Computed values

Calculations on the Ag-decorated Σ5 (310)[001] symmetric tilt grain boundary in bcc Mo (substitutional at Mo site, 6.37 solute atoms/nm²) with r2SCAN + Landauer transport (remark: this method missed its lab check on pure metals' clean boundaries; may not be converged) yield an added area-specific resistance vs. the undoped boundary of 0.797 fΩ m², an area-normalized resistance of 1.46 fΩ m², a mean reflection coefficient for electrons of 64.3 % and a Landauer conductance divided by cross-sectional area of 0.4388 ×10¹⁵ S/m². Calculations on S at the Σ3 (112)[11̄0] symmetric tilt grain boundary (coherent twin) in bcc W (substitutional at W site, 2.71 solute atoms/nm²) with PBEsol + Landauer transport (remark: the same calculation in r2SCAN missed its lab check on pure metals' clean boundaries; may not be converged) yield an added area-specific resistance vs. the undoped boundary of 0.269 fΩ m², an area-normalized resistance of 1.23 fΩ m², a mean reflection coefficient for electrons of 53.2 % and a Landauer conductance divided by cross-sectional area of 0.4314 ×10¹⁵ S/m².